Simulation summary

crystal  case  functional  remark  result
elementary step CCHCHCCHCHCH2CO* + O* → CCHCHCCHCHCHCO* + OH* on Rh(211)  -  optB88-vdW//rev-vdW-DF2  the same calculation in rev-vdW-DF2 missed its lab check  activation barrier from reactants adsorbed at infinite separation 1.47 eV
an isolated pair of neutral Pd and Pt atoms  lowest electronic state found, relative to the separate atoms  scalar-relativistic ωB97M-V  not checked against measurements; lacks spin-orbit coupling, which matters here  V(r = 1.1 Å) 166.0 eV; V(r = 1.2 Å) 105.9 eV; V(r = 1.3 Å) 67.50 eV; V(r = 1.4 Å) 42.81 eV; V(r = 1.5 Å) 26.67 eV; V(r = 1.6 Å) 16.26 eV
polar orthorhombic (Pca21) Hf0.5Zr0.5O2 with Ho on 6.25% of the cation sites and compensating vacancies on 1.56% of the O sites  stress-free, one quasi-random Hf15Zr15Ho2O63 cell, single domain, axis 1 the long one and 3 along the polarization as counted from fluorite  DFT-r2SCAN  not checked against measurements  d33 -1.7 pm/V; d31 -2.8 pm/V; d32 -2.5 pm/V; d15 -3.1 pm/V; d24 7.6 pm/V; clamped-film piezoelectric coefficient d33,f along c -3.31 pm/V
gas-phase elimination of an atomic bromine anion from GeF2Br⁻ to leave GeF2  -  ωB97M-V//ωB97X-D3(BJ)  not checked against measurements  D(0 K) 1.56 eV